Simulation summary

| formula | system | theory | remark | result |
|---|---|---|---|---|
| free pair of neutral argon and rubidium atoms | lowest-lying state found, measured from the free-atom dissociation limit | scalar-relativistic PBE0 | not checked against measurements | energy relative to the separated atoms at R = 1.8 Å 10.55 eV; energy relative to the separated atoms at R = 2 Å 5.495 eV; energy relative to the separated atoms at R = 2.2 Å 2.812 eV; energy relative to the separated atoms at R = 2.4 Å 1.427 eV; energy relative to the separated atoms at R = 2.6 Å 0.727 eV; energy relative to the separated atoms at R = 2.8 Å 0.380 eV |
| free pair of neutral lithium and selenium atoms | lowest-lying state found, measured from the free-atom dissociation limit | scalar-relativistic r2SCAN | not checked against measurements | energy relative to the separated atoms at R = 0.35 Å 603.0 eV; energy relative to the separated atoms at R = 0.4 Å 442.9 eV; energy relative to the separated atoms at R = 0.45 Å 331.1 eV; energy relative to the separated atoms at R = 0.5 Å 248.9 eV; energy relative to the separated atoms at R = 0.6 Å 142.5 eV; energy relative to the separated atoms at R = 0.7 Å 84.54 eV |
| free pair of neutral potassium and manganese atoms | lowest-lying state found, measured from the free-atom dissociation limit | scalar-relativistic PBE0 | not checked against measurements | energy relative to the separated atoms at R = 1.1 Å 48.01 eV; energy relative to the separated atoms at R = 1.2 Å 32.25 eV; energy relative to the separated atoms at R = 1.3 Å 21.85 eV; energy relative to the separated atoms at R = 1.4 Å 15.04 eV; energy relative to the separated atoms at R = 1.5 Å 10.64 eV; energy relative to the separated atoms at R = 1.6 Å 7.717 eV |
| free pair of neutral barium and tantalum atoms | lowest-lying state found, measured from the free-atom dissociation limit | scalar-relativistic CCSD(T) | not checked against measurements; lacks spin-orbit coupling, which matters here; less sure, as one determinant describes the pair poorly | energy relative to the separated atoms at R = 2 Å 4.114 eV; energy relative to the separated atoms at R = 2.2 Å 1.215 eV; energy relative to the separated atoms at R = 2.4 Å 0.129 eV |
| an isolated pair of neutral Zr atoms | lowest electronic state found, relative to the separate atoms | scalar-relativistic Hartree-Fock | not checked against measurements | energy relative to the separated atoms at R = 0.8 Å 498.9 eV; energy relative to the separated atoms at R = 0.9 Å 317.2 eV; energy relative to the separated atoms at R = 1 Å 203.7 eV; energy relative to the separated atoms at R = 1.1 Å 130.6 eV; energy relative to the separated atoms at R = 1.2 Å 84.55 eV; energy relative to the separated atoms at R = 1.3 Å 54.71 eV |
| free pair of neutral calcium and nickel atoms | lowest-lying state found, measured from the free-atom dissociation limit | scalar-relativistic LDA | not checked against measurements | energy relative to the separated atoms at R = 1.8 Å -3.034 eV; energy relative to the separated atoms at R = 2 Å -3.362 eV |
| free pair of neutral potassium and thallium atoms | lowest-lying state found, measured from the free-atom dissociation limit | scalar-relativistic PBE0 | not checked against measurements; lacks spin-orbit coupling, which matters here | energy relative to the separated atoms at R = 1 Å 178.6 eV; energy relative to the separated atoms at R = 1.1 Å 119.7 eV; energy relative to the separated atoms at R = 1.2 Å 81.63 eV; energy relative to the separated atoms at R = 1.3 Å 56.36 eV; energy relative to the separated atoms at R = 1.4 Å 39.30 eV; energy relative to the separated atoms at R = 1.5 Å 27.64 eV |
| an isolated pair of neutral Cd and Ir atoms | lowest electronic state found, relative to the separate atoms | scalar-relativistic CCSD(T) | not checked against measurements; lacks spin-orbit coupling, which matters here | energy relative to the separated atoms at R = 1.8 Å 8.538 eV; energy relative to the separated atoms at R = 2 Å 2.717 eV; energy relative to the separated atoms at R = 2.2 Å 0.538 eV; energy relative to the separated atoms at R = 2.4 Å -0.451 eV |
| free pair of neutral palladium and lead atoms | lowest-lying state found, measured from the free-atom dissociation limit | scalar-relativistic Hartree-Fock | not checked against measurements; lacks spin-orbit coupling, which matters here | energy relative to the separated atoms at R = 2 Å 3.427 eV; energy relative to the separated atoms at R = 2.2 Å 0.846 eV; energy relative to the separated atoms at R = 2.4 Å -0.108 eV |
| free pair of neutral nitrogen and zirconium atoms | lowest-lying state found, measured from the free-atom dissociation limit | scalar-relativistic ωB97M-V | not checked against measurements | energy relative to the separated atoms at R = 1 Å 34.45 eV; energy relative to the separated atoms at R = 1.1 Å 16.87 eV; energy relative to the separated atoms at R = 1.2 Å 6.555 eV; energy relative to the separated atoms at R = 1.3 Å 0.464 eV; energy relative to the separated atoms at R = 1.4 Å -3.061 eV; energy relative to the separated atoms at R = 1.5 Å -4.945 eV |
| free pair of neutral krypton and antimony atoms | lowest-lying state found, measured from the free-atom dissociation limit | scalar-relativistic PBE0 | not checked against measurements | energy relative to the separated atoms at R = 1.3 Å 72.45 eV; energy relative to the separated atoms at R = 1.4 Å 50.51 eV; energy relative to the separated atoms at R = 1.5 Å 35.26 eV; energy relative to the separated atoms at R = 1.6 Å 24.64 eV; energy relative to the separated atoms at R = 1.8 Å 12.17 eV; energy relative to the separated atoms at R = 2 Å 6.229 eV |
| free pair of neutral magnesium and indium atoms | lowest-lying state found, measured from the free-atom dissociation limit | scalar-relativistic MP2 | not checked against measurements | energy relative to the separated atoms at R = 1.1 Å 66.18 eV; energy relative to the separated atoms at R = 1.2 Å 43.49 eV; energy relative to the separated atoms at R = 1.3 Å 29.37 eV; energy relative to the separated atoms at R = 1.4 Å 20.33 eV; energy relative to the separated atoms at R = 1.5 Å 14.35 eV; energy relative to the separated atoms at R = 1.6 Å 10.28 eV |
| free pair of neutral sulfur and krypton atoms | lowest-lying state found, measured from the free-atom dissociation limit | scalar-relativistic MP2 | not checked against measurements | energy relative to the separated atoms at R = 1.5 Å 13.83 eV; energy relative to the separated atoms at R = 1.6 Å 8.915 eV; energy relative to the separated atoms at R = 1.8 Å 3.805 eV; energy relative to the separated atoms at R = 2 Å 1.872 eV; energy relative to the separated atoms at R = 2.2 Å 1.272 eV; energy relative to the separated atoms at R = 2.4 Å 1.143 eV |
| free pair of neutral strontium and xenon atoms | lowest-lying state found, measured from the free-atom dissociation limit | scalar-relativistic PBE0 | not checked against measurements | energy relative to the separated atoms at R = 0.35 Å 8079.8 eV; energy relative to the separated atoms at R = 0.4 Å 5542.6 eV; energy relative to the separated atoms at R = 0.45 Å 3956.3 eV; energy relative to the separated atoms at R = 0.5 Å 2935.9 eV; energy relative to the separated atoms at R = 0.6 Å 1715.3 eV; energy relative to the separated atoms at R = 0.7 Å 1022.4 eV |
| free pair of neutral sulfur and technetium atoms | lowest-lying state found, measured from the free-atom dissociation limit | scalar-relativistic LDA | not checked against measurements | energy relative to the separated atoms at R = 2 Å -5.711 eV |
| free pair of neutral cadmium and antimony atoms | lowest-lying state found, measured from the free-atom dissociation limit | scalar-relativistic CCSD(T) | not checked against measurements | energy relative to the separated atoms at R = 0.9 Å 443.0 eV; energy relative to the separated atoms at R = 1 Å 286.1 eV; energy relative to the separated atoms at R = 1.1 Å 183.8 eV; energy relative to the separated atoms at R = 1.2 Å 118.0 eV; energy relative to the separated atoms at R = 1.3 Å 76.28 eV; energy relative to the separated atoms at R = 1.4 Å 49.65 eV |
| free pair of neutral nitrogen and tantalum atoms | lowest-lying state found, measured from the free-atom dissociation limit | scalar-relativistic CCSD(T) | not checked against measurements | energy relative to the separated atoms at R = 0.2 Å 8079.3 eV; energy relative to the separated atoms at R = 0.25 Å 4922.9 eV; energy relative to the separated atoms at R = 0.3 Å 3203.1 eV; energy relative to the separated atoms at R = 0.35 Å 2150.5 eV; energy relative to the separated atoms at R = 0.4 Å 1480.1 eV; energy relative to the separated atoms at R = 0.45 Å 1047.6 eV |
| free pair of neutral vanadium and germanium atoms | lowest-lying state found, measured from the free-atom dissociation limit | scalar-relativistic Hartree-Fock | not checked against measurements | energy relative to the separated atoms at R = 2 Å 1.566 eV; energy relative to the separated atoms at R = 2.2 Å -0.071 eV |
| free pair of neutral chromium and copper atoms | lowest-lying state found, measured from the free-atom dissociation limit | scalar-relativistic CCSD(T) | not checked against measurements | energy relative to the separated atoms at R = 1.5 Å 7.168 eV; energy relative to the separated atoms at R = 1.8 Å 0.772 eV; energy relative to the separated atoms at R = 2 Å -0.746 eV; energy relative to the separated atoms at R = 2.2 Å -1.349 eV |
| free pair of neutral vanadium and arsenic atoms | lowest-lying state found, measured from the free-atom dissociation limit | scalar-relativistic r2SCAN | not checked against measurements | energy relative to the separated atoms at R = 0.6 Å 696.6 eV; energy relative to the separated atoms at R = 0.7 Å 419.2 eV; energy relative to the separated atoms at R = 0.8 Å 263.9 eV |
| free pair of neutral nickel and antimony atoms | lowest-lying state found, measured from the free-atom dissociation limit | scalar-relativistic r2SCAN | not checked against measurements | energy relative to the separated atoms at R = 1.3 Å 37.64 eV; energy relative to the separated atoms at R = 1.4 Å 23.26 eV; energy relative to the separated atoms at R = 1.5 Å 14.04 eV; energy relative to the separated atoms at R = 1.6 Å 7.846 eV; energy relative to the separated atoms at R = 1.8 Å 1.364 eV; energy relative to the separated atoms at R = 2 Å -1.072 eV |
| free pair of neutral helium and argon atoms | lowest-lying state found, measured from the free-atom dissociation limit | scalar-relativistic ωB97M-V | the same calculation in r2SCAN missed its lab check on noble gases' repulsion below 80 eV | energy relative to the separated atoms at R = 0.05 Å 7410.2 eV; energy relative to the separated atoms at R = 0.07 Å 4743.7 eV; energy relative to the separated atoms at R = 0.1 Å 2836.8 eV; energy relative to the separated atoms at R = 0.125 Å 2006.3 eV; energy relative to the separated atoms at R = 0.15 Å 1492.9 eV; energy relative to the separated atoms at R = 0.2 Å 921.3 eV |
| free pair of neutral chromium and rubidium atoms | lowest-lying state found, measured from the free-atom dissociation limit | scalar-relativistic MP2 | not checked against measurements | energy relative to the separated atoms at R = 0.35 Å 4174.6 eV; energy relative to the separated atoms at R = 0.4 Å 2852.0 eV; energy relative to the separated atoms at R = 0.45 Å 2021.3 eV; energy relative to the separated atoms at R = 0.5 Å 1483.6 eV; energy relative to the separated atoms at R = 0.6 Å 851.9 eV; energy relative to the separated atoms at R = 0.7 Å 510.9 eV |
| free pair of neutral chromium and iodine atoms | lowest-lying state found, measured from the free-atom dissociation limit | scalar-relativistic PBE0 | not checked against measurements | energy relative to the separated atoms at R = 0.3 Å 8057.8 eV; energy relative to the separated atoms at R = 0.35 Å 5447.6 eV; energy relative to the separated atoms at R = 0.4 Å 3832.6 eV; energy relative to the separated atoms at R = 0.45 Å 2776.3 eV; energy relative to the separated atoms at R = 0.5 Å 2025.6 eV; energy relative to the separated atoms at R = 0.6 Å 1097.4 eV |